First-principles data

According to HSEsol, MgPt4PdSb (P4/mmm) (+1.5% biaxial strain in the (001) plane) has a calculated bandgap of 0.00 eV.
At the HSE06 level, Na2YSbTe4 (P2/m) shows a calculated bandgap of 1.41 eV.
According to DD-r2SCANH, O1-NiO2 (P-3m1) (-3% uniaxial strain along [0001]) has a calculated bandgap of 2.27 eV.
According to r2SCAN, SnZrO3 (P4mm) (+1% uniaxial strain along [110], other dimensions held) has a calculated bandgap of 1.63 eV.
At the r2SCAN+D3(BJ) level, Hf2TaSe6 (R-3) (+0.8% biaxial strain in the (0001) plane) shows a calculated bandgap of 0.00 eV.
At the r2SCAN level, PbSnCdSe3 (Imm2) (on the lattice of PbSnZnSe3) shows a calculated bandgap of 0.00 eV.
At the PBEsol+DMFT level, VPd6In (P4/mmm) shows a calculated bandgap of 0.00 eV.
According to HSE06, CuCoS2 (P63/mmc) has a calculated bandgap of 1.22 eV.
At the HSE06 level, MoRuCo (P63/mmc) (+2.25% uniaxial strain along [1-100]) shows a calculated bandgap of 0.00 eV.
At the HSE06 level, PbCdF4 (P4/mmm) shows a calculated bandgap of 4.55 eV.
According to evGW@r2SCAN, Cd4SSe2Te (Amm2) (at 4 GPa) has a calculated bandgap of 1.36 eV.
When unstrained PdSn (B31, Pnma) is measured, the band gap is 0 eV (a metal, no gap). At the vdW-DF2 level, MnP-type PdSn (+0.75% uniaxial strain along [100]) shows a calculated bandgap of 0.00 eV.
According to PBEsol, FeNiCu2 (P4mm) has a calculated bandgap of 0.00 eV.
At the vdW-DF-cx level, WAs (Pnma) (on the lattice of WP) shows a calculated bandgap of 0.00 eV.
In the lab, CdSnO3 (perovskite) shows a band gap of 3.0 eV. At the HSE06 level, CdSnO3 (R3c) (R3 order with 100% unlike pairs) shows a calculated bandgap of 2.47 eV.
According to HSE06, UAuAs2 (P4/nmm) has a calculated bandgap of 0.00 eV.
According to mBJ, Li5HF4 (R-3m) (+4.5% biaxial strain in the (0001) plane) has a calculated bandgap of 8.85 eV.
At the PBEsol+DMFT level, Fe3Pd (Cmmm) shows a calculated bandgap of 0.00 eV.
At the PBEsol+D3(BJ) level, In2Al4P3Sb3 (P3m1) shows a calculated bandgap of 0.00 eV.
At the HSE06 level, CdHg3MgSe5 (Imm2) shows a calculated bandgap of 0.76 eV.
According to BEEF-vdW, Ag2CuPO4 (P1) (+1.6% uniaxial strain along [001]) has a calculated bandgap of 0.58 eV.
Measurements on unstrained Mo (Im-3m) find a band gap of 0 eV (a metal, no gap). According to r2SCAN, bcc Mo (-2.25% biaxial strain in the (111) plane, other dimensions held) has a calculated bandgap of 0.00 eV.
At the HSE06 level, BaAgBr6 (R-3m) shows a calculated bandgap of 0.00 eV.
At the revM06 level, POF (P21) (+2.4% uniaxial strain along [001]) shows a calculated bandgap of 7.19 eV.
At the HISS level, Mg2CdY3Cu3 (Amm2) (-0.75% biaxial strain in the (001) plane) shows a calculated bandgap of 0.00 eV.
At the LAK level, Hg3Cd2S5 (R3m) (on the lattice of Pb3Cd2S5) shows a calculated bandgap of 0.29 eV.
At the BEEF-vdW level, Sr2TaNO3 (Immm) (at 6 GPa) shows a calculated bandgap of 0.74 eV.
According to SCAN, W2Mo2P5As3 (Cm) has a calculated bandgap of 0.00 eV.
At the PBEsol+DMFT level, Fe4CuPd2Ni (P4/mmm) shows a calculated bandgap of 0.00 eV.
According to optPBE-vdW, C7H6FN3O4S2 (P1) (+2.4% biaxial strain in the (001) plane) has a calculated bandgap of 3.52 eV.
At the TPSSh level, Fr2KScCl6 (Fm-3m) (on the lattice of Fr2KAlCl6) shows a calculated bandgap of 5.27 eV.
At the HSE06+D3 level, OsO4 (C2/c) (at 1.5 GPa) (remark: doubtful: two programs disagree under rev-vdW-DF2) shows a calculated bandgap of 4.55 eV.